{"compound": "a single B adatom on Co(0001)", "method": "transition-state theory on RPBE", "remark": "the same calculation in r2SCAN+rVV10 missed its lab check on barriers; only a scale, as the barrier is under 3 kT", "single-path hopping rate in the most favourable direction at 250 °C [s⁻¹]": 4.6e+11, "single-path hopping rate in the most favourable direction at 400 °C [s⁻¹]": 8.8e+11}
{"compound": "monoclinic P21/c ZrO2 with uncompensated V_O on 1.56% of the O sites", "system": "epitaxially constrained to the polar phase's +2% biaxially strained (001) plane, in its own most stable orientation, Zr32O63 cell", "method": "r²SCAN+rVV10", "remark": "not checked against measurements", "pseudocubic short-axis length [angstrom]": 5.155, "pseudocubic lattice parameter bpc, with apc ≤ bpc ≤ cpc [angstrom]": 5.163, "largest pseudocubic lattice parameter [angstrom]": 5.375}
{"compound": "(111)-oriented CoSi2 with a bare surface ending in the atomic planes Si, Co, Si", "system": "O atom (bonded to C, and to Si of the surface) of intact adsorbed acetone, areal coverage of 0.91 per square nanometer", "method": "r²SCAN ΔSCF on r²SCAN+rVV10 geometries", "remark": "not checked against measurements; a bond of the surface opens", "core-level O 1s binding-energy shift (relative to O bonded to C in gaseous acetone, after adding the adsorbate-free surface's work function) [eV]": -1.88, "initial-state part of the O 1s shift (relative to O bonded to C in gaseous acetone, after adding the adsorbate-free surface's work function) [eV]": 1.26, "final-state (screening) part of the O 1s shift (relative to O bonded to C in gaseous acetone, after adding the adsorbate-free surface's work function) [eV]": -3.14}
{"compound": "diamond cubic elemental silicon", "system": "Li(i)-O(i) complex, charge state +1", "method": "DFT (r2SCAN)", "remark": "such values missed their lab check; one k-point can split like atoms by about 0.3 eV; the frozen core may make Si's shifts 10 to 20% too large", "initial-state Si 2p core-level binding energy shift relative to the pristine crystal for an atom 3.7 Å from the defect center [eV]": 0.43, "mean initial-state Si 2p binding energy shift of 2 atoms at 3.8 Å from the defect centre, relative to the pristine crystal [eV]": 0.11, "initial-state Si 2p core-level binding energy shift relative to the pristine crystal for an atom 4.0 Å from the defect center [eV]": 0.17, "initial-state Si 2p core-level binding energy shift relative to the pristine crystal for an atom 4.1 Å from the defect center [eV]": 0.31, "initial-state Si 2p core-level binding energy shift relative to the pristine crystal for an atom 5.4 Å from the defect center [eV]": 0.36}
{"compound": "amorphous HfO2 on single-layer WS2", "system": "model's only O atom bonded to one H and one Hf in the amorphous HfO2 in a stack", "method": "PBEsol on HSE06+D3(BJ) geometries", "remark": "atoms' shifts narrowly missed their lab check; one small model of the interface", "O 1s binding energy shift in the initial-state approximation, relative to the average binding energy in the interior of the amorphous HfO2 [eV]": -0.54}
{"compound": "LuAgPb", "space_group": "P-62m, #189", "system": "crystal structure from r2SCAN", "method": "LAK", "areal ballistic conductance for transport normal to the (0001) plane [×10¹⁵ S/m²]": 0.111, "areal ballistic conductance for transport normal to the (10-10) plane [×10¹⁵ S/m²]": 0.0653, "areal ballistic conductance for transport normal to the (11-20) plane [×10¹⁵ S/m²]": 0.0651, "areal ballistic conductance for transport normal to the (10-11) plane [×10¹⁵ S/m²]": 0.103}
{"compound": "SrVO3/t-PbTiO3 (P4mm)/SrVO3 (001) junction with VO2-terminated electrodes at zero bias (short circuit)", "system": "17-cation-layer film, PbO termination, SrVO3 (cubic perovskite) strained to the film lattice, abrupt monodomain model", "method": "r²SCAN+rVV10", "remark": "the same calculation in HSE06 missed its lab check; carriers spilled into the film in r2SCAN+rVV10, so barriers and fields reflect a pinned band edge, not the interface", "n-type SBH (polarization away from the interface) [eV]": 0.72, "electron Schottky barrier height with polarization pointing toward the interface [eV]": -0.43, "hole injection barrier at the electrode from which the polarization points away [eV]": 1.28, "p-type SBH (polarization into the interface) [eV]": 2.42}
{"compound": "amorphous In-Zn-O with In:Zn = 1:5", "system": "Zn atom (neighbours O at 1.90, 1.91 and 1.96 Å; H at 1.71 Å; nearest metal Zn at 3.01 Å; 1.71 Å from the defect) at an O vacancy holding two H (charge +1; as two H on metals; the missing O was bonded to 4 Zn; nearest metals Zn at 1.8 Å, Zn at 1.9 Å, Zn at 2.3 Å, Zn at 2.4 Å and Zn at 3.1 Å)", "method": "DFT (r2SCAN)", "remark": "a learned potential made the glass; the structure isn't a minimum in HSE06; this form is never the stable one in HSE06", "integrated s spin density within the atom's PAW sphere [electrons]": -0.003, "l = 1 projected spin population in the atom's PAW augmentation sphere [electrons]": 0.021, "net spin of d character in the atom's projector augmented-wave sphere [electrons]": 0.046}
{"compound": "Cu native-oxide surrogate, Cu2O(100) with 5.6 bridging OH per square nanometer", "system": "reaction O-H* + HfCl4 → O-HfCl3* + HCl at a full inhibitor layer of bis(dimethylamino)dimethylsilane (bound by SiMe2(NMe2)2 + H* → SiC4H12N* + C2H7N; 1.4 per nm²), 1.43 nm² surface unit cell, gas-phase pressure of 10 Pa", "method": "transition-state theory on optB88-vdW//r²SCAN+rVV10", "remark": "not checked against measurements; with estimated vibrations", "Ea(from adsorbed state, 250 °C) in the Arrhenius rate law [eV]": 1.06, "log10 of the forward rate constant from the adsorbed state (s⁻¹) at 250 °C": 2.9, "common logarithm of the rate coefficient for the reverse process (per second) at 250 °C": 10.5, "log10 of the reaction probability at 250 °C": -0.8}
{"compound": "Ir(CH2CHCH2)(CO)3* + H* → Ir(CO)3* + CH3CHCH2* on Ir(111)", "method": "harmonic transition-state theory on rev-vdW-DF2", "remark": "this method missed its lab check on barriers; the saddle is only one stage's, and another may be higher; a lower path, on which other bonds change too, may exist; the barrier may be far too high, as the path may not begin at the reactant's lowest pose; DFT didn't follow the whole path", "log10 of the site-normalized backward rate constant in s⁻¹ at unit coverages, 300 °C": -2.9}
{"compound": "the gas-phase dissociative ionization e⁻ + Al(nBu)Cl2 → Al(nBu)Cl + Cl⁺ + 2 e⁻", "method": "r²SCAN-D4//ωB97X-D3(BJ)", "remark": "not checked against measurements", "thermochemical threshold at 0 K [eV]": 18.07}
{"compound": "reduced-density amorphous InGaZnO4 (ρ = 4.75 g cm⁻³)", "system": "O atom (bonded to 2 In and 2 Zn at 1.91 to 2.18 Å), defect-free quenched configuration #7", "method": "DFT (r2SCAN)", "remark": "such values missed their lab check; a learned potential made the glass", "C_Q (e²qQ/h) of ¹⁷O [MHz]": -3.58, "quadrupole asymmetry parameter η": 0.54}
{"compound": "ditantalum carbide", "space_group": "P-3m1, #164", "system": "H(i), alternative low-energy configuration, H coordinated to 6 Ta and 2 C, 2.17 Å from the closest Ta site of the defect-free lattice", "method": "PBEsol on rescaled r²SCAN geometries", "remark": "not checked against measurements", "E − E_ref (no ZPE, ref. = most stable site in r2SCAN, with H adjacent to 4 Ta) [eV]": 0.02}
{"compound": "planar-constrained hexagonal h-AlN with 16.7% of the cations replaced by Li and 16.7% by V", "system": "σ = 0, single SQS configuration, Al32Li8V8N48", "method": "r²SCAN+rVV10", "remark": "an electronic state is unsure", "cell volume divided by the number of cation sites [Å3]": 19.67, "c/a lattice parameter ratio": 1.250, "N↑ − N↓ spin moment per cell, starting from parallel spins [μ_B]": 2}
{"compound": "β-Si3N4(0001) with 6.0 NH2 and 6.0 NH per nm²", "system": "N atom (in C4H14N3Ti; bonded to 2 H and Ti; donating an H bond to N) of the adsorbed product of the step N-Ti(NMe2)3* + NH3 → N-Ti(NH2)(NMe2)2* + HNMe2 (earlier: Ti(NMe2)4 binds at N-H and loses NMe2 as HNMe2), coverage 0.67 per nm²", "method": "r²SCAN+rVV10", "remark": "the product may have lower forms", "smallest bonded N–H distance [angstrom]": 1.01, "longest N–H bond [angstrom]": 1.02, "r(N-Ti) [angstrom]": 1.91, "d(H···N) of the donated H-bond [angstrom]": 2.27, "height above the topmost non-hydrogen atom of the adsorbate-free surface [angstrom]": 2.1}
{"compound": "titanium disilicide", "space_group": "Fddd, #70", "system": "C at a vacancy trap on the Ti sublattice", "method": "RPBE on rescaled r²SCAN geometries", "remark": "not checked against measurements", "log10 of the vacancy concentration per host atom required to trap 50% of the C at 100 °C": -8.1, "log10 of the vacancy concentration per host atom required to trap 50% of the C at 400 °C": -4.8, "log10 of the vacancy concentration per host atom required to trap 50% of the C at 800 °C": -3.3}